Simulation summary

A two-dimensional (2D) nanosheet of uranyl fluoride (UO2F2) (R-3m) (3L) was studied in LDA+SOC, where its VBM depth below vacuum equals 8.9 eV.
The (10-11) surface plane of hexagonal lanthanum oxide (P-3m1) (5.9 Å thin film) was studied in DFT-HSE06, where its VBM depth below vacuum equals 3.7 eV.
A (001) thin film of zinc tungstate (ZnWO4) (~8 Å thick ({101} of the parent tetragonal lattice), outermost O replaced by Se) was studied in HSE12, where its VBM depth below vacuum equals 6.5 eV.
Within DFT-r2SCAN, the (100) surface plane of Br5Cs2FRe (I4mm) (7.5 Å thin film) (remark: not the ground state) is found to have a VBM depth below vacuum of 5.9 eV.
The (110) surface plane of Al2As3Ga (Cmc2_1) (12.0 Å thin film) was studied in DFT-r2SCAN, where its VBM depth below vacuum equals 5.6 eV.
Within DFT-HSE06, the (001) surface plane of indium diiodide (InI2) (Pnna) (5.5 Å thin film) is found to have a VBM depth below vacuum of 6.6 eV.
The (11-20) surface plane of ordered Hg0.25Zn0.75S (P3m1) (7.7 Å thin film) was studied in DFT-PBEsol, where its VBM depth below vacuum equals 6.0 eV.
A two-dimensional (2D) nanosheet of tungsten ditelluride (WTe2) was studied in DFT-r2SCAN, where its VBM depth below vacuum equals 4.9 eV.
The (001) surface plane of F2O4Pb2S (C2/c) (16.4 Å thin film) was studied in DFT (LDA), where its VBM depth below vacuum equals 5.8 eV.
Within EV93, the (010) surface plane of ordered Hg0.25Zn0.75S0.25Se0.75 (Cm) (8.0 Å thin film) is found to have a VBM depth below vacuum of 5.4 eV.
The (11-20) surface plane of CdPb2Se2Te (P-3m1) (8.6 Å thin film) was studied in WC, where its VBM depth below vacuum equals 4.9 eV.
The (11-20) surface plane of lead hafnate (PbHfO3) (R-3) (11.0 Å thin film) was studied in HISS, where its VBM depth below vacuum equals 7.1 eV.
The (010) surface of Cu2SiSeTe2 (Cmc21) (10.5 Å film) was studied in DFT-r2SCAN, where its VBM depth below vacuum equals 4.9 eV.
Within HSE03, the (101) surface plane of terbium oxytelluride (Tb2O2Te) (I4/mmm) (3.7 Å thin film) (remark: doubtful: this k-mesh is coarse for a metal) is found to have a VBM depth below vacuum of 3.7 eV.
Within PBE0@PBE, a (001) film of ZrO2 (about 8 Å thick, with Se for the outermost O) is found to have a VBM depth below vacuum of 6.7 eV.
Within DFT-r2SCAN, the (10-11) surface plane of nickel stannate (NiSnO3) (R-3) (8.6 Å thin film) is found to have a VBM depth below vacuum of 6.5 eV.
Within DFT (LDA), the (100) surface plane of Cl5Cs2MoO (I4mm) (10.7 Å thin film) is found to have a VBM depth below vacuum of 5.1 eV.
Within r²SCAN+rVV10, a two-dimensional (2D) nanosheet of O3PdTe (P2_1/m) (1 monolayer) is found to have a VBM depth below vacuum of 4.8 eV.
The (001) surface plane of ClHfS2Tl (P2_1/m) (8.4 Å thin film) was studied in DFT-r2SCAN, where its VBM depth below vacuum equals 6.4 eV.
A two-dimensional (2D) nanosheet of ordered Hf0.75Ti0.25Se2 (R-3m) (2L) was studied in rev-vdW-DF2, where its VBM depth below vacuum equals 5.5 eV.
The (010) surface of Ag2SiTe3 (P21/c) (7.3 Å film) was studied in DFT-PBEsol, where its VBM depth below vacuum equals 5.0 eV.
A two-dimensional (2D) nanosheet of ordered AlTe0.5Se0.5 was studied in DFT-PBEsol, where its VBM depth below vacuum equals 5.2 eV.
Within DFT-PBEsol, the (11-20) surface plane of ordered Mg0.25Cd0.25Zn0.5Te (P3m1) (8.8 Å thin film) is found to have a VBM depth below vacuum of 5.5 eV.
A (110) thin film of aluminum selenide (Al2Se3) (ca. 7 Å thick, outermost selenium exchanged for sulfur) was studied in mBEEF, where its VBM depth below vacuum equals 7.1 eV.
Within DFT-r2SCAN, the (11-20) surface plane of Cl2FrI (R-3m) (9.5 Å thin film) is found to have a VBM depth below vacuum of 6.0 eV.
Within DFT-r2SCAN, the (110) surface plane of zinc oxide (ZnO) (I4cm) (4.5 Å thin film) is found to have a VBM depth below vacuum of 5.9 eV. As measured, ZnO (P63mc) has an ionisation energy of 7.3 eV (n-type, photoelectric emission).
Within DFT-PBEsol, the (11-20) surface plane of AgScTe2 (R3m) (8.4 Å thin film) is found to have a VBM depth below vacuum of 5.3 eV.
A (11-20) film of ScInS2 (about 7 Å thick (on the ordered crystal's own axes), with Te for the outermost S) was studied in mTASK, where its VBM depth below vacuum equals 4.7 eV.
The (11-20) surface of KHBr2 (P63/mmc) (5.1 Å film) was studied in vdW-DF-cx, where its VBM depth below vacuum equals 6.7 eV.
Within HISS+SOC, the (10-10) surface plane of strontium telluride (SrTe) (P6_3/mmc) (4.0 Å thin film) is found to have a VBM depth below vacuum of 5.1 eV.
Within DFT-r2SCAN, the (101) surface of Pb2SSe (P4/nmm) (12.3 Å film) is found to have a VBM depth below vacuum of 4.7 eV.
The (001) surface plane of wolframite-type iron vanadate (P2/c) (4.8 Å thin film) was studied in DFT-PBEsol (remark: not the ground state), where its VBM depth below vacuum equals 6.9 eV.